Relaxed structures from a DFT study of these cases:
- an In dangling bond (backed by two P and one O) with added F near the interface of HfO2 on In-terminated InP(001)
- an In dangling bond (backed by two P and one O) near the interface of HfO2 on In-terminated InP(001)

They can include metastable forms and reference structures, such as a clean host or a free molecule. Learned potentials proposed many of the starting structures, and made any amorphous part.

A periodic cell (FH2Hf40In48O91P40, charge +1), relaxed in HSE06:
222
Lattice="11.8136 0 0 0 11.8136 0 -0.8021 0.7051 27.9106" pbc="T T T"
O 1.326 1.629 0.226
In 9.134 5.599 0.156
In 11.688 8.845 0.241
In 5.263 9.325 0.252
H 9.697 10.518 0.456
In 8.801 0.223 0.613
In 11.577 3.182 0.739
In 2.721 0.159 1.143
P 7.155 4.508 1.501
P 10.051 7.489 1.634
P 3.985 7.584 1.59
P 1.351 4.872 1.697
P 6.943 10.597 1.719
P 4.306 1.935 1.859
P 1.041 10.382 1.997
P 10.04 1.786 2.132
In 5.588 6.065 2.905
In 8.475 9.034 3.022
In 2.644 3.345 3.245
In 11.546 6.094 3.212
In 5.607 0.231 3.3
In 2.65 8.93 3.319
In 11.499 0.203 3.421
In 8.434 3.253 3.352
P 6.943 7.577 4.479
P 9.914 10.482 4.646
P 1.237 1.738 4.732
P 4.211 4.733 4.676
P 4.081 10.54 4.719
P 7.053 1.69 4.799
P 10.007 4.705 4.757
P 1.144 7.527 4.802
In 8.322 6.125 6.006
In 5.582 9.033 6.116
In 11.515 9.16 6.092
In 2.638 0.21 6.213
In 8.552 0.176 6.186
In 11.477 3.146 6.189
In 5.573 3.199 6.197
In 2.714 6.113 6.217
P 9.685 7.855 7.341
P 1.27 4.537 7.644
P 7.081 10.479 7.623
P 10.065 1.606 7.668
P 4.155 1.665 7.657
P 7.074 4.644 7.686
P 4.162 7.586 7.692
P 1.152 10.532 7.681
F 10.582 6.646 8.076
In 8.582 3.105 9.091
In 2.651 9.047 9.134
In 5.634 11.984 9.067
In 2.707 3.086 9.157
In 5.59 6.086 9.197
In 8.487 9.094 9.238
In 11.512 11.966 9.218
In 0.146 5.689 9.559
P 4.156 10.544 10.549
P 7.112 1.603 10.564
P 1.177 1.69 10.64
P 10.052 4.506 10.655
P 4.047 4.655 10.671
P 7.114 7.515 10.668
P 1.216 7.607 10.725
P 10.103 10.403 10.706
In 5.561 3.073 11.959
In 5.61 9.071 12.03
In 2.7 12.023 12.02
In 8.608 6.003 12.135
In 8.56 11.897 12.061
In -0.227 3.168 12.205
In 2.599 6.124 12.294
In -0.335 8.899 12.356
P 7.011 4.502 13.432
P 10.008 1.638 13.461
P 1.332 10.527 13.504
P 4.179 1.637 13.568
P 4.161 7.707 13.574
P 7.06 10.476 13.569
P 0.989 4.756 13.772
P 10 7.316 13.761
In 11.378 11.833 14.717
In 2.864 3.417 14.752
In 5.649 6.098 14.818
In 8.326 2.886 14.854
In 8.411 8.877 15.015
In 2.991 9.387 15.088
In 5.78 12.095 15.055
O 10.204 10.155 15.171
O 4.002 5.062 15.6
In 11.001 6.002 15.817
O 7.202 1.501 15.914
O 9.485 4.308 15.882
O 7.1 7.155 15.891
O 4.476 10.644 16.005
H 2.148 8.928 16.505
O -0.407 7.93 16.743
O 2.511 3.07 16.789
O -0.205 11.817 16.765
O 0.938 5.639 17.132
Hf 10.712 9.858 17.066
O 8.607 9.049 17.152
Hf 3.101 5.104 17.427
O 5.048 1.158 17.613
O 6.985 3.628 17.701
Hf 8.914 4.088 17.788
O 6.803 11.249 17.779
O 9.089 2.048 17.903
O 10.251 5.747 17.914
O 2.983 7.105 17.851
Hf 7.182 7.414 17.879
O -0.063 2.816 17.962
Hf 4.826 10.864 17.953
Hf 7.082 1.528 18.149
Hf 3.384 2.02 18.249
Hf 0.967 7.543 18.239
O 5.806 8.82 18.256
O 0.595 9.539 18.331
O 9.738 11.128 18.314
Hf 10.901 1.081 18.39
O 4.376 3.868 18.351
O 5.472 6.33 18.389
O 2.922 11.788 18.42
Hf 0.056 4.542 18.808
O 7.84 5.607 18.93
Hf 8.086 10.198 19.033
O 2.027 4.843 19.206
Hf 5.97 4.569 19.446
Hf 4.234 7.673 19.422
O 8.493 7.984 19.397
O 3.971 9.782 19.534
O 9.912 4.155 19.606
O 0.426 11.887 19.614
Hf 1.856 10.444 19.678
O 6.282 2.591 19.843
O -0.228 6.847 19.873
O 2.128 8.186 19.948
O 7.698 12.278 19.888
Hf 9.502 6.327 20.012
O 3.066 2.474 20.161
O 10.385 1.494 20.513
O 4.132 5.62 20.514
O 6.782 9.825 20.63
O 9.474 10.149 20.61
O 4.988 12.115 20.686
O 0.297 4.053 20.789
Hf 2.303 4.299 21.167
O 0.533 9.897 21.345
Hf 10.94 11.473 21.259
Hf 6.742 1.406 21.406
O 4.836 8.004 21.375
Hf 4.955 10.221 21.435
Hf 10.224 3.293 21.476
O 6.476 5.005 21.482
O 2.818 11.093 21.495
O 9.288 5.219 21.727
Hf 0.983 7.798 21.722
Hf 3.368 1.261 21.771
O 8.224 2.745 22.05
Hf 8.192 9.903 22.129
O 1.966 2.682 22.324
Hf 4.997 6.137 22.331
O 1.814 5.98 22.359
O 4.992 2.107 22.536
O 8.192 7.985 22.511
O 6.709 11.414 22.616
O 0.421 12.268 22.616
O 9.662 11.207 22.846
O -0.469 7.721 22.944
O 2.288 8.761 22.979
O 3.905 4.536 23.085
Hf 7.842 4.615 23.16
O -0.632 3.391 23.258
Hf 1.609 10.685 23.264
O 4.615 10.186 23.421
O 2.715 0.754 23.756
Hf 0.743 2.064 23.91
O 6.503 6.068 23.854
O 4.014 6.802 24.127
O 6.542 3.278 24.339
O 9.066 5.945 24.313
O 8.021 9.85 24.267
O -0.072 10.021 24.308
Hf 4.599 3.009 24.408
Hf 2.201 5.676 24.4
Hf 8.03 7.75 24.486
O 8.942 3.444 24.596
Hf 6.233 10.887 24.619
O 2.154 3.599 24.685
O 10.825 0.912 24.753
O 0.163 5.904 24.809
O 5.978 8.472 24.784
Hf 3.72 8.807 24.781
Hf 9.867 10.799 24.816
O 5.207 0.91 24.94
Hf -0.133 8.044 24.912
O 2.446 10.373 25.117
Hf 10.412 4.671 25.171
O 1.943 7.608 25.268
O 7.933 12.021 25.301
O 9.78 8.58 25.385
Hf 7.798 2.144 25.605
Hf 5.478 6.551 25.707
Hf 3.382 12.094 25.769
O 1.413 1.234 25.906
O -0.103 3.233 25.882
O 4.959 4.62 25.977
O 4.813 10.439 26.107
O 3.7 2.391 26.393
O 7.329 6.878 26.393
Hf -0.631 1.206 26.64
O 4.149 7.762 26.636
Hf 1.835 3.28 26.664
O 2.202 5.239 26.691
O 10.652 11.076 26.759
O 9.375 1.992 26.965
O 9.802 5.061 27.141
O 0.196 8.214 27.074
O 6.737 2.272 27.31
In 2.003 7.19 27.47
O 3.109 11.614 27.747
In 5.121 3.474 27.804

A periodic cell (FH2Hf40In48O91P40, net moment 1 μB), relaxed in HSE06:
222
Lattice="11.8136 0 0 0 11.8136 0 -0.8021 0.7051 27.9106" pbc="T T T"
H 9.469 10.476 0.105
O 1.337 1.613 0.223
In 9.13 5.603 0.179
In 11.704 8.825 0.239
In 5.264 9.296 0.253
In 8.714 0.155 0.605
In 11.517 3.102 0.748
In 2.722 0.139 1.15
P 7.163 4.489 1.509
P 10.054 7.495 1.639
P 4.004 7.553 1.617
P 1.316 4.811 1.659
P 6.918 10.539 1.781
P 4.313 1.907 1.867
P 1.046 10.354 2.001
P 10.011 1.651 2.141
In 5.62 6.045 2.966
In 8.467 8.991 3.091
In 2.624 3.315 3.231
In 11.556 6.065 3.197
In 5.586 0.196 3.339
In 8.427 3.18 3.339
In 2.647 8.904 3.34
In 11.488 0.109 3.488
P 7.008 7.514 4.57
P 1.235 1.689 4.722
P 10.023 4.633 4.693
P 4.193 4.694 4.661
P 9.915 10.383 4.747
P 7.042 1.652 4.811
P 1.129 7.494 4.802
P 4.077 10.498 4.752
In 8.47 6.07 6.082
In 2.619 0.173 6.235
In 8.552 0.158 6.22
In 11.495 3.128 6.173
In 5.532 3.152 6.199
In 2.711 6.083 6.207
In 5.603 8.999 6.154
In 11.477 9.011 6.232
P 1.197 4.599 7.623
P 7.021 4.594 7.641
P 7.062 10.493 7.647
P 10.051 1.628 7.672
P 4.082 1.676 7.675
P 4.136 7.578 7.697
P 1.122 10.511 7.703
P 9.842 7.401 7.82
F 8.819 6.34 8.887
In 8.568 3.155 9.107
In 5.604 12.012 9.072
In 2.632 3.167 9.151
In -0.201 6.06 9.165
In 5.621 6.105 9.185
In 2.634 9.051 9.164
In 8.527 9.122 9.216
In 11.502 11.993 9.22
P 7.095 1.624 10.56
P 1.168 1.715 10.639
P 10.097 4.564 10.604
P 4.134 10.571 10.556
P 4.039 4.68 10.651
P 1.158 7.594 10.668
P 7.07 7.595 10.686
P 10.093 10.452 10.717
In 5.545 3.1 11.945
In 5.566 9.099 12.047
In 2.68 12.047 12.018
In 8.598 6.024 12.063
In 8.54 11.929 12.062
In -0.236 3.23 12.152
In 2.537 6.128 12.225
In -0.33 8.912 12.313
P 10.003 1.683 13.439
P 7.004 4.536 13.409
P 1.312 10.548 13.506
P 4.17 1.659 13.564
P 4.096 7.718 13.557
P 7.046 10.497 13.572
P 9.986 7.33 13.732
P 0.978 4.77 13.773
In 2.857 3.439 14.74
In 11.353 11.861 14.699
In 8.311 2.915 14.828
In 5.629 6.134 14.775
In 8.408 8.889 14.992
In 5.778 12.123 15.04
In 2.972 9.409 15.084
O 10.185 10.182 15.17
O 4.009 5.074 15.597
In 11.014 6.015 15.778
O 7.2 1.527 15.915
O 9.482 4.322 15.873
O 7.078 7.176 15.88
O 4.478 10.662 16
H 2.174 8.975 16.541
O -0.392 7.944 16.726
O 2.521 3.082 16.788
O -0.211 11.83 16.755
O 0.952 5.654 17.127
O 8.611 9.055 17.146
Hf 10.709 9.866 17.053
Hf 3.114 5.114 17.417
O 5.056 1.168 17.62
O 6.995 3.635 17.709
Hf 8.928 4.095 17.775
O 6.811 11.256 17.783
O 9.098 2.054 17.904
O 10.265 5.756 17.901
O 2.995 7.113 17.852
Hf 7.188 7.424 17.863
Hf 4.833 10.873 17.941
O -0.056 2.823 17.957
Hf 7.091 1.536 18.145
Hf 3.392 2.032 18.246
Hf 0.977 7.558 18.224
O 4.389 3.878 18.348
O 5.815 8.829 18.255
O 0.591 9.551 18.335
O 9.747 11.131 18.319
Hf 10.909 1.086 18.381
O 5.483 6.341 18.397
O 2.929 11.799 18.419
Hf 0.07 4.553 18.793
O 7.853 5.619 18.914
Hf 8.094 10.201 19.034
O 2.04 4.842 19.198
Hf 5.986 4.576 19.44
Hf 4.244 7.684 19.42
O 8.503 7.993 19.392
O 3.982 9.793 19.531
O 9.925 4.166 19.595
O 0.435 11.898 19.613
Hf 1.864 10.454 19.672
O 6.289 2.598 19.845
O -0.213 6.857 19.862
O 2.138 8.199 19.943
O 7.707 12.287 19.891
Hf 9.517 6.335 19.992
O 3.081 2.479 20.162
O 10.393 1.5 20.514
O 4.138 5.621 20.521
O 6.791 9.831 20.636
O 9.478 10.156 20.616
O 5.001 12.125 20.698
O 0.31 4.064 20.778
Hf 2.314 4.306 21.157
O 0.544 9.904 21.345
Hf 10.949 11.48 21.256
Hf 6.757 1.418 21.407
O 4.843 8.008 21.375
Hf 4.964 10.227 21.432
Hf 10.24 3.303 21.467
O 6.492 5.019 21.478
O 2.828 11.102 21.493
O 9.304 5.236 21.718
Hf 1.002 7.804 21.718
Hf 3.385 1.27 21.776
O 8.237 2.763 22.044
Hf 8.2 9.914 22.138
O 1.982 2.692 22.323
Hf 5.009 6.14 22.331
O 1.829 5.984 22.358
O 5.008 2.12 22.543
O 8.196 7.999 22.526
O 6.726 11.427 22.618
O 0.429 12.273 22.614
O -0.449 7.728 22.944
O 9.68 11.202 22.852
O 2.305 8.768 22.974
O 3.927 4.542 23.099
O -0.61 3.385 23.237
Hf 7.865 4.631 23.155
Hf 1.62 10.692 23.26
O 4.637 10.19 23.421
O 2.72 0.751 23.753
Hf 0.757 2.073 23.906
O 6.516 6.067 23.858
O 4.027 6.806 24.132
O 9.083 5.962 24.321
O 8.028 9.864 24.287
O -0.056 10.028 24.316
Hf 4.627 3.018 24.422
O 6.573 3.281 24.352
Hf 2.217 5.676 24.402
Hf 8.039 7.762 24.5
O 8.976 3.463 24.576
Hf 6.243 10.916 24.62
O 2.174 3.598 24.688
O 10.837 0.912 24.755
O 0.174 5.906 24.816
O 5.987 8.465 24.787
Hf 3.739 8.811 24.78
Hf 9.881 10.806 24.822
O 5.2 0.915 24.936
Hf -0.114 8.049 24.91
O 2.462 10.374 25.114
Hf 10.419 4.689 25.203
O 1.958 7.61 25.267
O 7.953 12.066 25.26
O 9.797 8.589 25.39
Hf 7.85 2.173 25.619
Hf 5.49 6.553 25.712
Hf 3.387 12.095 25.776
O 1.427 1.237 25.907
O -0.082 3.24 25.869
O 4.982 4.618 25.984
O 4.832 10.447 26.109
O 3.71 2.394 26.404
O 7.338 6.881 26.402
Hf -0.613 1.208 26.641
O 4.163 7.773 26.643
Hf 1.844 3.282 26.669
O 2.23 5.241 26.679
O 10.666 11.082 26.776
O 9.424 2.052 26.97
O 0.215 8.204 27.074
O 9.787 5.052 27.156
O 6.744 2.258 27.307
In 2.019 7.179 27.483
O 3.112 11.593 27.748
In 5.129 3.467 27.818

A periodic cell (FH2Hf40In48O91P40, net moment 1 μB), relaxed in HSE06:
222
Lattice="11.8136 0 0 0 11.8136 0 -0.8021 0.7051 27.9106" pbc="T T T"
O 1.328 1.629 0.222
In 9.138 5.606 0.164
In 11.705 8.842 0.242
In 5.272 9.338 0.266
H 9.633 10.517 0.346
In 8.784 0.22 0.62
In 11.541 3.147 0.74
In 2.723 0.162 1.149
P 7.161 4.515 1.502
P 1.321 4.866 1.643
P 10.051 7.504 1.618
P 4.016 7.586 1.605
P 6.942 10.606 1.738
P 4.317 1.938 1.841
P 1.047 10.381 1.993
P 10.034 1.742 2.163
In 5.641 6.092 2.947
In 8.493 9.051 3.033
In 2.63 3.353 3.188
In 11.552 6.103 3.192
In 5.601 0.236 3.316
In 2.659 8.936 3.325
In 8.424 3.244 3.354
In 11.499 0.159 3.472
P 7.022 7.597 4.529
P 4.164 4.76 4.624
P 1.275 1.727 4.688
P 10.012 4.697 4.712
P 9.94 10.413 4.696
P 4.088 10.541 4.728
P 7.052 1.684 4.814
P 1.131 7.544 4.775
In 5.453 3.159 6.104
In 11.509 3.15 6.125
In 8.544 6.257 6.059
In 5.604 9.044 6.13
In 2.632 0.206 6.224
In 2.659 6.108 6.196
In 11.471 9.043 6.215
In 8.555 11.948 6.193
P 6.821 4.89 7.435
P 10.152 1.543 7.564
P 1.169 4.611 7.625
P 4.108 1.695 7.679
P 4.107 7.614 7.655
P 10.008 7.557 7.676
P 1.156 10.517 7.677
P 7.097 10.458 7.654
F 7.848 3.929 8.291
In 2.608 3.162 9.143
In 11.517 6.075 9.121
In 5.612 11.971 9.059
In 5.488 6.183 9.236
In 2.605 9.042 9.159
In 8.569 9.009 9.188
In 11.521 11.942 9.226
In 9.181 2.458 9.721
P 4.132 10.539 10.546
P 1.167 1.707 10.646
P 10.105 4.619 10.649
P 1.131 7.559 10.639
P 7.021 1.524 10.66
P 4.011 4.661 10.665
P 7.102 7.531 10.663
P 10.085 10.388 10.711
In 5.509 3.079 11.971
In 5.591 9.075 12.023
In 2.69 12.034 12.015
In 8.572 5.991 12.129
In 8.54 11.843 12.102
In -0.193 3.267 12.182
In 2.519 6.13 12.223
In -0.335 8.873 12.302
P 10.017 1.667 13.414
P 6.984 4.494 13.438
P 4.113 7.699 13.534
P 1.309 10.525 13.488
P 4.152 1.635 13.598
P 7.036 10.441 13.607
P 1 4.785 13.813
P 9.989 7.308 13.754
In 11.361 11.848 14.695
In 8.33 2.873 14.832
In 2.856 3.424 14.767
In 5.622 6.117 14.789
In 8.411 8.857 15.015
In 2.974 9.389 15.061
In 5.773 12.099 15.055
O 10.182 10.175 15.175
O 4.007 5.065 15.616
In 11.005 6.003 15.797
O 7.206 1.496 15.92
O 9.48 4.298 15.877
O 7.076 7.15 15.893
O 4.463 10.637 16.011
H 2.147 8.903 16.485
O -0.409 7.934 16.744
O 2.51 3.076 16.811
O -0.211 11.826 16.755
O 0.945 5.648 17.14
Hf 10.711 9.862 17.055
O 8.607 9.042 17.16
Hf 3.11 5.107 17.434
O 5.053 1.153 17.616
O 6.99 3.618 17.713
Hf 8.921 4.08 17.778
O 6.805 11.239 17.789
O 9.093 2.04 17.908
O 10.255 5.743 17.907
O 2.989 7.108 17.86
Hf 7.177 7.409 17.874
Hf 4.826 10.858 17.948
O -0.068 2.82 17.959
Hf 7.088 1.519 18.148
Hf 0.971 7.552 18.229
Hf 3.393 2.021 18.255
O 5.801 8.813 18.26
O 0.604 9.549 18.324
O 9.744 11.122 18.321
Hf 10.907 1.078 18.381
O 4.386 3.866 18.358
O 5.472 6.326 18.403
O 2.926 11.79 18.427
Hf 0.062 4.546 18.802
O 7.845 5.604 18.919
Hf 8.093 10.188 19.035
O 2.032 4.837 19.21
Hf 5.983 4.561 19.443
Hf 4.236 7.673 19.428
O 8.49 7.979 19.402
O 3.975 9.784 19.54
O 9.916 4.155 19.601
O 0.43 11.891 19.615
Hf 1.859 10.446 19.677
O 6.282 2.582 19.848
O -0.223 6.851 19.867
O 2.129 8.192 19.95
O 7.705 12.274 19.895
Hf 9.508 6.324 19.998
O 3.073 2.473 20.168
O 10.388 1.494 20.516
O 4.127 5.619 20.525
O 6.786 9.823 20.636
O 9.478 10.143 20.616
O 4.994 12.115 20.699
O 0.3 4.057 20.787
Hf 2.306 4.301 21.167
O 0.536 9.899 21.346
Hf 10.943 11.475 21.258
Hf 6.75 1.405 21.409
O 4.84 8.003 21.381
Hf 4.959 10.22 21.438
Hf 10.231 3.294 21.47
O 6.482 5.005 21.48
O 2.822 11.095 21.499
O 9.292 5.224 21.721
Hf 0.989 7.798 21.722
Hf 3.376 1.262 21.777
O 8.229 2.749 22.047
Hf 8.196 9.904 22.135
O 1.97 2.682 22.325
Hf 5.002 6.136 22.332
O 1.817 5.98 22.362
O 5 2.11 22.542
O 8.192 7.989 22.52
O 6.716 11.413 22.622
O 0.423 12.268 22.618
O 9.666 11.207 22.848
O -0.462 7.724 22.948
O 2.292 8.762 22.979
O 3.914 4.536 23.095
O -0.623 3.388 23.248
Hf 7.852 4.618 23.156
Hf 1.613 10.686 23.263
O 4.623 10.184 23.426
O 2.717 0.751 23.757
Hf 0.747 2.068 23.91
O 6.51 6.065 23.854
O 4.022 6.804 24.127
O 6.557 3.274 24.345
O 9.075 5.949 24.312
O 8.028 9.853 24.278
O -0.066 10.024 24.31
Hf 4.613 3.01 24.416
Hf 2.209 5.676 24.405
Hf 8.038 7.752 24.494
O 8.957 3.448 24.585
Hf 6.238 10.891 24.624
O 2.158 3.598 24.684
O 10.826 0.913 24.755
O 0.168 5.905 24.815
O 5.985 8.471 24.789
Hf 3.726 8.806 24.788
Hf 9.874 10.802 24.819
O 5.208 0.905 24.941
Hf -0.12 8.046 24.915
O 2.451 10.372 25.118
Hf 10.416 4.676 25.181
O 1.952 7.606 25.269
O 7.942 12.034 25.295
O 9.79 8.578 25.39
Hf 7.823 2.154 25.61
Hf 5.485 6.549 25.707
Hf 3.385 12.093 25.772
O 1.418 1.233 25.907
O -0.093 3.234 25.872
O 4.971 4.617 25.976
O 4.818 10.437 26.113
O 3.705 2.391 26.385
O 7.335 6.874 26.392
Hf -0.62 1.205 26.642
O 4.154 7.754 26.636
Hf 1.841 3.28 26.665
O 2.221 5.238 26.681
O 10.662 11.077 26.761
O 9.399 2.02 26.972
O 9.79 5.053 27.138
O 0.218 8.219 27.073
O 6.748 2.28 27.307
In 2.015 7.182 27.486
O 3.112 11.617 27.748
In 5.129 3.479 27.809

A periodic cell (FH2Hf40In48O91P40, charge -1), relaxed in HSE06:
222
Lattice="11.8136 0 0 0 11.8136 0 -0.8021 0.7051 27.9106" pbc="T T T"
O 1.332 1.637 0.215
In 9.128 5.616 0.192
H 9.53 10.517 0.177
In 11.722 8.836 0.255
In 5.285 9.341 0.286
In 8.737 0.195 0.631
In 11.555 3.148 0.79
In 2.727 0.162 1.159
P 7.165 4.499 1.509
P 10.062 7.509 1.635
P 4.024 7.577 1.608
P 1.339 4.856 1.689
P 6.94 10.579 1.791
P 4.317 1.926 1.868
P 1.057 10.376 2.003
P 10.024 1.712 2.151
In 5.641 6.074 2.976
In 8.481 9.008 3.101
In 11.538 6.082 3.233
In 2.65 3.345 3.257
In 2.686 8.94 3.347
In 5.584 0.206 3.364
In 8.45 3.245 3.376
In 11.493 0.145 3.483
P 7.046 7.509 4.55
P 1.249 1.714 4.724
P 4.211 4.727 4.69
P 9.939 10.418 4.734
P 7.057 1.68 4.801
P 9.995 4.705 4.763
P 1.147 7.537 4.768
P 4.124 10.49 4.786
In 2.647 0.185 6.225
In 8.558 0.176 6.216
In 5.559 3.165 6.213
In 11.484 3.152 6.164
In 2.655 6.093 6.211
In 5.68 8.931 6.245
In 11.498 9.034 6.222
In 8.444 6.175 6.275
P 1.158 4.607 7.644
F 7.051 7.555 7.613
P 10.07 1.625 7.67
P 4.082 1.703 7.681
P 7.062 4.542 7.706
P 4.037 7.588 7.702
P 10.08 7.551 7.682
P 1.132 10.549 7.685
P 7.078 10.554 7.664
In 8.56 3.076 9.128
In 11.525 6.085 9.142
In 5.653 6.172 9.1
In 8.483 8.946 9.091
In 5.596 12.025 9.073
In 2.618 3.186 9.155
In 2.572 9.051 9.166
In 11.477 11.959 9.225
P 4.121 10.558 10.545
P 7.074 1.603 10.603
P 1.147 1.711 10.628
P 10.03 4.589 10.577
P 4.048 4.702 10.627
P 7.093 7.542 10.715
P 1.117 7.572 10.672
P 10.039 10.381 10.661
In 5.519 3.115 11.934
In 5.574 9.085 12.023
In 8.545 11.876 12.036
In 2.668 12.043 12.006
In -0.264 3.246 12.115
In 8.575 6.002 12.114
In 2.53 6.113 12.196
In 11.455 8.919 12.281
P 9.992 1.667 13.408
P 6.982 4.509 13.437
P 4.089 7.711 13.536
P 1.3 10.539 13.496
P 4.154 1.658 13.561
P 7.038 10.481 13.571
P 9.985 7.327 13.742
P 0.957 4.767 13.76
In 2.832 3.433 14.732
In 11.346 11.858 14.686
In 8.308 2.88 14.82
In 5.61 6.132 14.766
In 8.398 8.878 14.99
In 5.766 12.115 15.021
In 2.966 9.399 15.063
O 10.171 10.184 15.172
O 3.989 5.07 15.591
In 11.015 6.003 15.764
O 7.193 1.501 15.92
O 9.479 4.293 15.865
O 7.062 7.167 15.882
O 4.469 10.654 15.999
H 2.171 8.95 16.52
O -0.398 7.938 16.728
O -0.219 11.826 16.748
O 2.516 3.074 16.788
Hf 10.704 9.859 17.046
O 0.951 5.647 17.125
O 8.604 9.046 17.148
Hf 3.11 5.105 17.413
O 5.052 1.157 17.627
O 6.991 3.619 17.71
Hf 8.924 4.081 17.764
O 6.806 11.241 17.793
O 9.095 2.04 17.903
O 10.261 5.742 17.887
O 2.992 7.105 17.852
Hf 7.18 7.414 17.859
Hf 4.826 10.863 17.937
O -0.058 2.812 17.955
Hf 7.087 1.521 18.145
Hf 3.387 2.025 18.245
Hf 0.973 7.554 18.218
O 4.387 3.868 18.345
O 5.804 8.816 18.255
O 0.594 9.548 18.328
O 9.745 11.118 18.321
Hf 10.907 1.074 18.377
O 5.477 6.329 18.398
O 2.923 11.791 18.419
Hf 0.067 4.546 18.786
O 7.85 5.608 18.903
Hf 8.093 10.188 19.037
O 2.038 4.828 19.195
Hf 5.985 4.564 19.436
Hf 4.239 7.674 19.419
O 8.498 7.981 19.392
O 3.977 9.786 19.532
O 9.921 4.157 19.585
O 0.433 11.891 19.612
Hf 1.86 10.445 19.672
O 6.285 2.587 19.847
O -0.219 6.846 19.851
O 2.132 8.191 19.942
O 7.706 12.277 19.895
Hf 9.514 6.322 19.982
O 3.079 2.47 20.161
O 10.389 1.489 20.51
O 4.131 5.612 20.52
O 6.789 9.821 20.639
O 9.477 10.145 20.618
O 4.998 12.115 20.703
O 0.305 4.06 20.772
Hf 2.308 4.298 21.156
O 0.541 9.896 21.342
Hf 10.948 11.472 21.257
Hf 6.753 1.409 21.41
O 4.841 7.999 21.373
Hf 4.961 10.217 21.435
Hf 10.235 3.292 21.459
O 6.491 5.009 21.472
O 2.826 11.094 21.494
O 9.3 5.229 21.709
Hf 1.002 7.798 21.722
Hf 3.382 1.263 21.778
O 8.235 2.753 22.044
Hf 8.199 9.909 22.142
O 1.977 2.683 22.319
Hf 5.008 6.13 22.329
O 1.824 5.975 22.359
O 5.005 2.11 22.543
O 8.194 7.994 22.527
O 6.724 11.418 22.622
O 0.428 12.263 22.615
O -0.448 7.722 22.947
O 9.679 11.198 22.852
O 2.303 8.762 22.973
O 3.928 4.533 23.095
O -0.616 3.361 23.218
Hf 7.868 4.623 23.156
Hf 1.62 10.685 23.264
O 4.637 10.176 23.424
O 2.718 0.744 23.754
Hf 0.749 2.068 23.908
O 6.518 6.06 23.851
O 4.028 6.8 24.124
O 6.572 3.273 24.343
O 9.086 5.955 24.316
O 8.029 9.856 24.288
O -0.056 10.021 24.315
Hf 4.625 3.013 24.424
Hf 2.215 5.673 24.407
Hf 8.041 7.755 24.502
O 8.974 3.463 24.585
Hf 6.241 10.903 24.626
O 2.174 3.593 24.682
O 10.838 0.904 24.757
O 0.168 5.9 24.82
O 5.991 8.46 24.792
Hf 3.738 8.8 24.794
Hf 9.883 10.802 24.827
O 5.203 0.905 24.938
Hf -0.113 8.043 24.918
O 2.462 10.368 25.116
Hf 10.411 4.691 25.229
O 1.957 7.604 25.265
O 7.95 12.052 25.268
O 9.797 8.58 25.388
Hf 7.843 2.162 25.617
Hf 5.494 6.54 25.709
O -0.08 3.23 25.844
Hf 3.386 12.091 25.78
O 1.426 1.23 25.912
O 4.979 4.607 25.976
O 4.83 10.436 26.118
O 3.711 2.39 26.394
O 7.345 6.864 26.395
Hf -0.618 1.212 26.647
O 4.161 7.741 26.63
Hf 1.846 3.276 26.665
O 2.221 5.238 26.675
O 10.668 11.079 26.772
O 9.415 2.045 26.958
O 0.224 8.214 27.071
O 9.803 5.064 27.169
O 6.742 2.263 27.3
In 2.02 7.177 27.5
In 5.135 3.473 27.83
O 3.12 11.616 27.753
